Computed values

slab model of the orthorhombic Pca21 HfO$_2$ (111) surface (free-standing, 5 cation layers), polar c axis, bare surfaces / PBEsol on r2SCAN+rVV10 geometries (remark: not checked against measurements) / ΔE$_{bulk}$ of the parent phase relative to the m-phase (P21/c): 60.0 meV per cation / vacuum level of the positively polarized surface relative to the negatively polarized surface: -2.02 eV
a free-standing (001) film of 2 cation layers cut from tetragonal (P42/nmc) ZrO2, indexed on a 3.6 × 3.6 × 5.2 Å cell, with 2 H2O taken up on each face per 26 Å² cell / LDA on r2SCAN+rVV10 geometries (remark: not checked against measurements) / ΔE$_{bulk}$ of the parent phase relative to the m-phase (P21/c): 54.7 meV per cation
a free-standing (111) film of 5 cation layers cut from polar orthorhombic (Pca21) Hf0.5Zr0.5O2, polar axis c, Hf and Zr in alternate planes, with 4 HF taken up on each face per 45 Å² cell / one-shot HSE06 on r2SCAN+rVV10 orbitals and geometries (remark: not checked against measurements) / ΔE$_{bulk}$ of the parent phase relative to the m-phase (P21/c): 66.1 meV per cation